First-principles data

[PBEsol ΔSCF on r2SCAN geometries] stack of HfO2 (monoclinic, (010) orientation) between TiN(001) electrodes with its oxygen content raised by 3.7 atoms/nm², Hf atom (bonded to 6 O at 2.06 to 2.19 Å; 2.6 Å from the defect's centre; 2.9 Å into the monoclinic HfO2(010) from the electrode's outer plane) at interstitial H (2.2 Å into the monoclinic HfO2(010) from the electrode's outer plane) in a stack (remark: atoms' shifts narrowly missed their lab check; one small model of the interface; the oxide's binding energies are probably too high): Hf 4f binding-energy shift from gaseous HfF4 (Fermi-level reference for the solid, vacuum-level reference for the gas) = -8.22 eV